Calculated properties

Crystal & Symmetry & Case & Method & Remark & Result \\
\hline
ordered TiSi$_{0.75}$Ge$_{0.25}$ & C2/m & - & PET-MAD-S 1.6 (machine-learned potential) & without LO-TO splitting & highest zone-center phonon 362 cm-1 \\
Ge$_{3}$P$_{4}$ & P$\bar{4}$3m & - & PET-OMAD-S (machine-learned potential) & - & shear modulus (Hill average) 41.13 GPa; Young's modulus (Hill average) 101.4 GPa; elastic constant C11 101.4 GPa; elastic constant C12 43.92 GPa; elastic constant C44 52.30 GPa; Poisson's ratio (Hill average) 0.232 \\
CaCoOS & Cmc2$_{1}$ & - & r²SCAN+rVV10 & - & formation energy -1.9 eV/atom \\
RhPdO$_{2}$ delafossite & - & under uniaxial strain of -3% in the [11$\bar{2}$0] direction & GGA-PBEsol & - & density of states within about 0.2 eV of the Fermi level 0.168 states/eV per atom; mean Fermi velocity 5.215 10⁵ m/s; energy relative to the unstrained cell 4.559 meV/atom; uniaxial stress, positive in tension -4.303 GPa \\